Y3Bi2Se [Immm] by r2SCAN+rVV10 => average Bader charge of Y 1.71 e, average Bader charge of Bi -1.77 e, average Bader charge of Se -1.58 e
ScY [Cm] by DFT (r2SCAN) => average Bader charge of Y 0.24 e
Ba3Hf2MoO9 [C2/m] by r2SCAN+U => average Bader charge of Ba 1.58 e, average Bader charge of Hf 2.67 e, average Bader charge of Mo 2.36 e, average Bader charge of O -1.38 e
C30H24F6N8O8S2Zn [P-1] by r2SCAN+rVV10 => average Bader charge of Zn 1.35 e, average Bader charge of C 0.44 e, average Bader charge of O -1.35 e, average Bader charge of N -1.32 e, average Bader charge of H 0.16 e, average Bader charge of S 3.50 e
LiH2SeI [Pmma] by r2SCAN+rVV10 => average Bader charge of Li 0.91 e, average Bader charge of H -0.03 e, average Bader charge of Se -0.05 e, average Bader charge of I -0.80 e
CrPN3 [Amm2] by DFT (r2SCAN) => average Bader charge of Cr 1.80 e, average Bader charge of P 3.60 e, average Bader charge of N -1.80 e
C7H4BrF2NO [P212121] by r2SCAN+rVV10 => average Bader charge of C 0.45 e, average Bader charge of H 0.22 e, average Bader charge of O -1.25 e, average Bader charge of N -1.34 e, average Bader charge of Br -0.04 e, average Bader charge of F -0.68 e
CH4FrN3 [Pnma] by r2SCAN+rVV10 => average Bader charge of Fr 0.86 e, average Bader charge of C 1.58 e, average Bader charge of N -1.35 e, average Bader charge of H 0.40 e
Ag2GaZn [P4/mmm] by DFT (r2SCAN) => average Bader charge of Ag -0.26 e, average Bader charge of Zn 0.34 e, average Bader charge of Ga 0.19 e
NbTa4Ti2 [P-1] by DFT (r2SCAN) => average Bader charge of Ti 0.89 e, average Bader charge of Ta -0.40 e, average Bader charge of Nb -0.17 e
BPt6 [Fddd] by DFT (r2SCAN) => average Bader charge of Pt -0.11 e, average Bader charge of B 0.64 e
Y2InTe4 [Fd-3m] by r2SCAN+rVV10 => average Bader charge of Y 1.85 e, average Bader charge of In 0.75 e, average Bader charge of Te -1.11 e
CaICl (calcium chloride iodide) [Pnma] by r2SCAN+rVV10 => average Bader charge of Ca 1.56 e, average Bader charge of I -0.75 e, average Bader charge of Cl -0.81 e
Y4Zn2In5 [P2/m] by DFT (r2SCAN) => average Bader charge of Y 1.52 e, average Bader charge of Zn -1.01 e, average Bader charge of In -0.81 e
Ni3O6Tl [C2/m] by r2SCAN+U => average Bader charge of Tl 1.63 e, average Bader charge of Ni 1.45 e, average Bader charge of O -1.00 e
NbO5Se [P1] by r2SCAN+rVV10 => average Bader charge of Nb 2.86 e, average Bader charge of Se 2.63 e, average Bader charge of O -1.10 e
Ni4TlYb [F-43m] by DFT (r2SCAN) => average Bader charge of Yb 1.36 e, average Bader charge of Ni -0.32 e, average Bader charge of Tl -0.07 e
AgMnPd3 [P21/m] by DFT (r2SCAN) => average Bader charge of Mn 0.95 e, average Bader charge of Pd -0.32 e, average Bader charge of Ag 0.02 e
AlAuSn [P4/nmm] by DFT (r2SCAN) => average Bader charge of Au -2.18 e, average Bader charge of Al 1.80 e, average Bader charge of Sn 0.38 e
Al2CrInSe6 [C2/c] by DFT (r2SCAN) => average Bader charge of In 1.29 e, average Bader charge of Al 2.23 e, average Bader charge of Cr 1.30 e, average Bader charge of Se -1.18 e
BiSb3 [Pmm2] by r2SCAN+rVV10 => average Bader charge of Bi 0.23 e, average Bader charge of Sb -0.08 e
CaNpVO6 [P21/c] by r2SCAN+U => average Bader charge of Ca 1.67 e, average Bader charge of Np 2.71 e, average Bader charge of V 2.28 e, average Bader charge of O -1.11 e
BTiV2 [Cmcm] by DFT (r2SCAN) => average Bader charge of Ti 1.15 e, average Bader charge of V 0.32 e, average Bader charge of B -1.80 e
In2Sn2Te5 [C2/m] by r2SCAN+rVV10 => average Bader charge of In 0.81 e, average Bader charge of Sn 0.72 e, average Bader charge of Te -0.61 e